formula	symmetry	system	method	result
TiWRh₂	P4/mmm, no. 123	-	DFT (PBEsol)	lattice constant a 2.782 Å; c 7.458 Å; crystal density 12.58 g/cm³; average nearest-neighbor distance 2.707 Å; distance from titanium to the closest atom in its first coordination shell 2.704 Å; longest Ti bond length in the first coordination shell 2.782 Å
Sr₂BN₂Br	R-3m, no. 166	-1% biaxial strain in the (0001) plane	DFT (PBEsol)	lowest Γ-point phonon frequency excluding acoustic modes (imaginary reported as negative) 53.41 cm⁻¹; average high-frequency dielectric constant 3.712; n_∞ (orientational average) 1.927; refractive index difference n_e − n_o 0.093